{"formula": "ordered Mg0.5Zn0.5O", "sg": "Pmc21, #26", "case": "Au dopant on a Zn site, ordered alloy", "xc": "DFT-r2SCAN", "remark": "this charge state isn't settled", "nearest-neighbour Au–O distance, charge state +1 [Å]": 2.09, "magnitude of the Au displacement from its lattice site for defect charge +1 [Å]": 0.31}
{"formula": "rhombohedral perovskite lanthanum aluminate", "case": "Au at an interstitial site", "xc": "DFT-HSE06", "nearest-neighbour Au–O distance, charge state +3 [Å]": 1.95, "nearest-neighbour Au–O distance, charge state +2 [Å]": 2.06, "nearest-neighbour Au–O distance, charge state +1 [Å]": 1.99}
{"formula": "PZT 50/50", "sg": "R3m, #160", "case": "Au dopant on a Pb site, lattice site of multiplicity 3 and Wyckoff letter a, bonded to 9 O, bond lengths averaging 2.77 Å", "xc": "DFT-r2SCAN", "remark": "this charge state isn't settled", "nearest-neighbour Au–O distance, charge state +3 [Å]": 2.00, "magnitude of the Au displacement from its lattice site for defect charge +3 [Å]": 1.61, "nearest-neighbour Au–O distance, charge state +1 [Å]": 2.00, "magnitude of the Au displacement from its lattice site for defect charge +1 [Å]": 1.43, "nearest-neighbour Au–O distance, charge state -1 [Å]": 2.06, "magnitude of the Au displacement from its lattice site for defect charge -1 [Å]": 1.21}